Computed values

- AgCuSn [I4/mmm]: DFT-PBEsol single-crystal elastic constant C33 164.1 GPa, single-crystal elastic constant C44 9.85 GPa, ν$_{VRH}$ 0.398, longitudinal wave velocity of the polycrystalline aggregate 3.580 km/s, transverse acoustic velocity v$_{T}$ in polycrystalline form 1.475 km/s, elastic Debye temperature θ$_{D}$ 190.2 K
- trigonal Ti$_{3}$MoGe$_{2}$ [P$\bar{3}$m1]: DFT-PBEsol single-crystal elastic constant C33 331.0 GPa, single-crystal elastic constant C44 37.16 GPa, orientationally averaged unscreened plasma frequency 3.379 eV, Drude plasma frequency for light polarized in the basal plane 2.908 eV, c-axis Drude plasma frequency 4.164 eV, product of resistivity and electron mean free path, averaged over directions 13.15 10⁻¹⁶ Ω m²
- trigonal Hf$_{2}$W$_{3}$CN$_{4}$ [P3m1]: DFT-PBEsol single-crystal elastic constant C33 738.3 GPa, single-crystal elastic constant C44 187.1 GPa, ν$_{VRH}$ 0.239, longitudinal wave velocity of the polycrystalline aggregate 6.392 km/s, transverse acoustic velocity v$_{T}$ in polycrystalline form 3.745 km/s, elastic Debye temperature θ$_{D}$ 561.6 K
- tetragonal RbHI$_{2}$ [I4/mcm]: DFT-PBEsol single-crystal elastic constant C33 11.58 GPa, single-crystal elastic constant C44 4.14 GPa, ν$_{VRH}$ 0.277, longitudinal wave velocity of the polycrystalline aggregate 2.077 km/s, transverse acoustic velocity v$_{T}$ in polycrystalline form 1.153 km/s, elastic Debye temperature θ$_{D}$ 115.2 K